According to LAK on r2SCAN geometries, a Zn atom (bonded to 4 O; 3.88 Å from the defect) at interstitial H (charge +1; as a hydroxyl; nearest metals Zn at 2.2 Å, Zn at 2.6 Å, Ga at 2.7 Å, Ga at 2.8 Å and In at 2.9 Å) in amorphous In-Ga-Zn oxide (In:Ga:Zn = 1:2:1) (remark: such values missed their lab check; a learned potential made the glass) has a quadrupole coupling C_Q of ⁶⁷Zn of 17.7 MHz.
According to hybrid DFT (HSE06), the Mo interstitial (Mo_i) in 4H-silicon carbide (P63mc, No. 186) (4H polytype, charge +3, spin 3/2, about C3v symmetry, nucleus: Si with 4 C at 1.84 to 1.99 Å and 1 Mo at 2.55 Å, 2.55 Å from the atom with the most spin, mean of 3 alike) (remark: the ground state is unsure; the isotropic part lacks core polarization) has an isotropic ²⁹Si hyperfine coupling a of 5.10 MHz and an axial ²⁹Si hyperfine coupling b (A∥ = a + 2b) of 0.06 MHz.
At the rev-vdW-DF2 level, the band of the in-plane vibration of H bonded to three Ru (the lower in wavenumber of 2 such; one mode per cell) at the reacting site after the step C5H5* → C5H4* + H* (earlier: Cp is adsorbed alone) on bare Ru(0001) (1.0 nm² cell) (remark: such values missed their lab check in r2SCAN+rVV10; the product may have lower forms) shows a harmonic wavenumber of 701 cm-1.
According to PBE0-D3(BJ)/SMD//B3LYP-D4 with 12 explicit outer waters, the aqueous [Ni(NH3)(H2O)5]³⁺/²⁺ couple (remark: the method's mean absolute error on like measurements is 0.19 V) has a standard reduction potential vs SHE of 2.56 V.
At the rev-vdW-DF2 level, the reaction Nb(CH3)3Cl2* → Nb(CH2)(CH3)2Cl2* + H* on Si-terminated NbSi2(10-12) precovered with 13.7 Si per nm² (1.53 nm² cell) (remark: the layer has a lower arrangement that the search missed) shows a C-H distance in the transition state (breaking bond) of 1.82 Å, a magnitude of the transition state's imaginary frequency (rigid slab) of 226 cm-1, a net Bader charge on the adsorbate in the transition state of -1.02 e and a zero-point correction to the forward barrier of -0.16 eV.
At the r2SCAN with semicore states level, an In atom (bonded to 6 O at 2.10 to 2.24 Å) in amorphous In-Ga-Zn oxide (In:Ga:Zn = 10:1:1) (defect-free, quenched sample 7) (remark: such values missed their lab check, which had only other elements; a learned potential made the glass) shows a quadrupole coupling C_Q of ¹¹⁵In of 256 MHz.
At the DFT (r2SCAN) level, an O atom (bonded to 3 In; 2.86 Å from the defect) at an O vacancy holding one H (charge +1; as H on metal; the missing O was bonded to 3 In; nearest metals In at 2.1 Å, In at 2.2 Å, In at 2.2 Å, In at 3.0 Å and In at 3.5 Å) in amorphous InGaZnO_x (In/Ga/Zn molar ratio 4/1/1) (remark: not checked against measurements; a learned potential made the glass; without the cell's charged background, about 0.2 eV higher per unit of positive charge; with the core hole its sign may differ) shows an initial-state O 1s binding-energy shift (relative to its element's mean in the defect-free film) of 0.04 eV and an initial-state O 1s binding-energy shift (relative to the same atom without the defect) of 0.23 eV.
At the optB88-vdW//rev-vdW-DF2 level, the reaction Al(CH3)2Cl* → Al(CH3)Cl* + CH3* on Al-terminated RuAl(100) precovered with 1.9 chd per nm² (1.61 nm² cell, chd: 1,3-cyclohexadiene) (remark: the same calculation in rev-vdW-DF2 missed its lab check on clean surfaces' barriers) shows an activation barrier from the adsorbed reactant of 0.92 eV and an energy of the transition state relative to the gas-phase reactant of -0.95 eV.
According to DFT (PBEsol), randomly distributed substitutional Ge on Cu sites in copper (Fm-3m, No. 225) (5.8 per 100 lattice sites) has a root-mean-square displacement of the atoms from their lattice sites of 0.04 Å and a largest principal strain against the perfect crystal at equal volume (in any cell, uncertain by up to 2 points) of 0.4 %.
At the r2SCAN+rVV10 level, the reaction Cl* + H* → HCl(g) (recombinative desorption) at two top atoms that face each other across a trough (Ga-Cl and P-H) on otherwise adsorbate-free GaP(110) (1.25 nm² cell) (remark: the saddle may be that of another motion) shows a change in the cell's outward dipole (at the transition state, from the surface before the step) of 0.40 e Å.
At the DFT-LDA level, non-centrosymmetric orthorhombic Pca21 HfO2 co-substituted with N on 1.56% of the anion positions and F on 1.56% of the anion positions (stress-free, Hf32O62NF cell, uniform polarization reversal with the polar and spacer layers swapping roles) (remark: the same calculation in r2SCAN+rVV10 missed its lab check; another path to the same state is lower; real films switch at far lower fields) shows an intrinsic coercive field from the path's steepest slope (forward) of 22.6 MV/cm and an intrinsic coercive field from the path's steepest slope (backward) of 18.1 MV/cm.
According to LAK on r2SCAN geometries, Cd-doped InAlP2 (P-4m2, 3.12% of In sites substituted, 3.4×10²⁰ cm⁻³) (ordered alloy, periodic array of neutral dopants, at the undoped r2SCAN lattice, no spin-orbit coupling) (remark: not checked against measurements) has a Fermi level below the valence band edge (undoped host with as many holes in jellium) of 0.141 eV.
At the HSE06 ΔSCF on r2SCAN+rVV10 geometries level, a surface Hf atom (bonded to 5 O and N, and to O of the adsorbate; 1.2 Å below the adsorbate-free surface's top heavy atom) beside intact adsorbed iPrOH on aminated monoclinic HfO2(001), with 3.8 bridging NH2 and 3.8 bridging OH per nm² (coverage 0.95 per nm²) (remark: its lab check passed, but had no case like this; the surface is metastable, as it has a lower form; its calibration, in a metal, may not carry over; less sure for a transition metal in a compound) shows a core-level Hf 4f7/2 binding energy (from the vacuum level of the adsorbate-free surface, calibrated to one measured line) of 20.63 eV.
At the HSE06 ΔSCF level, an O atom (bonded to 1 W at 1.81 Å, 1 Ga at 1.91 Å and 1 In at 2.34 Å; bonded to the added W; 6.3 Å into the amorphous InGaZnO4 from the other interface) at W on Ga's site with added H (charge +4; 6.8 Å into the amorphous InGaZnO4 from the interface) in a stack of amorphous SiO2 on amorphous InGaZnO4 (remark: atoms' shifts narrowly missed their lab check; one small model of the interface; includes a wider rearrangement of the stack; an unsure alignment) shows a core-level O 1s binding-energy shift (relative to the same atom without the defect) of 2.06 eV.
According to r2SCAN ΔSCF on r2SCAN+rVV10 geometries, a Cl atom (bonded to 3 Mo of the surface; one of 3 alike) of reacted NbCl5 (split into Cl2Nb (on Mo) and 3 × Cl (on Mo)) on pristine molybdenum (110) substrate (coverage 0.89 per nm²) (remark: not checked against measurements; other products may be lower) has a core-level Cl 2p3/2 binding-energy shift (relative to Cl bonded to Nb in gaseous NbCl5, a mean over 5 such atoms, after adding the adsorbate-free surface's work function) of -1.79 eV, an initial-state part of the Cl 2p3/2 shift (relative to Cl bonded to Nb in gaseous NbCl5, a mean over 5 such atoms, after adding the adsorbate-free surface's work function) of 0.73 eV and a final-state (screening) part of the Cl 2p3/2 shift (relative to Cl bonded to Nb in gaseous NbCl5, a mean over 5 such atoms, after adding the adsorbate-free surface's work function) of -2.52 eV.
At the hybrid DFT (HSE06) level, an Al atom (bonded to 5 O at 1.79 to 1.98 Å; 3.4 Å from the defect's centre; 2.9 Å into the amorphous Al2O3 from the interface) at a Ge dangling bond (backed by three Ge) (charge +1; 0.3 Å into the Ge from the interface) in a stack of Al2O3 layer on the (001) surface of germanium (remark: one small model of the interface; includes a wider rearrangement of the stack) shows an intrinsic-atomic-orbital (IAO) charge of Al (ground state) of 1.35 e.
According to DFT (r2SCAN), the Bi–C complex (BiGe–CGe) in diamond-cubic germanium (net spin 0 μB at charge +1 and 1 μB at charge 0) (remark: from an extrapolated curve; such barriers missed their lab check, and real ones can be far lower) has a classical capture barrier from the configuration-coordinate curves (electron capture at charge +1) of 0.02 eV, a Marcus capture barrier (electron capture at charge +1) of 0.00 eV and a Marcus capture barrier (hole capture at charge 0) of 0.00 eV.
At the rev-vdW-DF2 level, the Sc_Si defect 1.9 Å beneath the Co/Si-terminated (110) surface of CoSi2 (remark: this method missed its lab check on pure metals) shows a substitution energy (Sc taken from solid Sc, Si returned to solid Si) of 0.18 eV and a segregation energy (from the like site 3.8 Å deep, negative if this site is favored) of 0.00 eV.
According to r2SCAN+rVV10, the band of the bend of OH bonded to Si (mixed with the Si-O stretch of OH bonded to Si; motion of the slab's own bonds; the 3rd highest in wavenumber of 3 such; one mode per cell) at the reacting site after the step O-H* + SiPh(OMe)3 → O-SiPh(OMe)2* + MeOH on OH-terminated α-cristobalite SiO2(101) with 4.9 single Si-OH groups per nm² (1.6 nm² cell) (remark: not checked against measurements; the product may have lower forms) has an infrared intensity (per cell, field normal to the surface) of 4.0 km/mol.
At the r2SCAN on r2SCAN+rVV10 geometries level, a (10-10)-cut slab of B4 (wurtzite, P63mc) GaN with 6 cationic layers and vacuum on both sides (2×1 cell, bare, doped with 1 Sc for Ga per 33 Å² cell, dopants in the outermost cation layer) (remark: not checked against measurements) shows a solution energy (taking up rock-salt ScN and giving off wurtzite GaN) of 0.634 eV per Sc and a change on doping in the vacuum-level step (face near the dopants minus far face) of -1.73 eV.
According to LAK on r2SCAN geometries, O-doped BP (F-43m, 6.7×10²⁰ cm⁻³, 1.56% of P sites substituted) (periodic array of neutral dopants, at the undoped r2SCAN lattice, site symmetry 3m, no spin-orbit coupling) (remark: not checked against measurements) has a dopant scattering potential for electrons (rms matrix element times cell volume, between states 0.69 Å⁻¹ apart and 0.04 eV from the band edge) of 100 eV Å³.
According to rev-vdW-DF2, the reaction SiFI* → SiI* + F* on Si-terminated HfSi(210) (axes b < c < a) has a F-Si distance in the transition state (breaking bond) of 2.32 Å, a magnitude of the transition state's imaginary frequency (rigid slab) of 162 cm-1, a net Bader charge on the adsorbate in the transition state of -0.88 e and a zero-point correction to the forward barrier of -0.03 eV.
According to LAK on r2SCAN geometries, an O atom (bonded to 1 Ga and 3 Zn at 1.83 to 2.05 Å) in amorphous InGaZnO_x (In/Ga/Zn molar ratio 1/1/2) (defect-free, quenched sample 7) (remark: such values missed their lab check; a learned potential made the glass) has a quadrupole coupling C_Q of ¹⁷O of -1.80 MHz.
According to r2SCAN on HSE06 geometries, the Ca–Hf complex (CaAl–HfAl) in corundum (aluminum oxide) (charge -1, spin 1/2, about C3 symmetry, nucleus: Al with 6 O at 1.85 to 1.98 Å, 5.12 Å from the atom with the most spin, mean of 3 alike) has a quadrupole coupling eQVzz/h of ²⁷Al of 2.18 MHz and a net spin on the atom (in its Voronoi cell) of 0.001 electrons.